Calculated properties

* cubic perovskite SrFeO3 [Pm-3m], Ru substituting for Sr, 1 in 8: DFT (PBEsol) density of states within about 0.4 eV of the Fermi energy 0.344 states/eV per atom, spin polarization P close to the Fermi level -34.03 %, net spin magnetization integrated over the cell 26.04 μB, maximum spin magnetic moment on a single atom 2.697 μB
* Ca$_{2}$HfPt$_{4}$Ga$_{3}$ [P$\bar{4}$m2, No. 115], neutral C in an interstitial position, 30-atom host supercell: DFT (r2SCAN) density of states within about 0.4 eV of the Fermi energy 0.379 states/eV per atom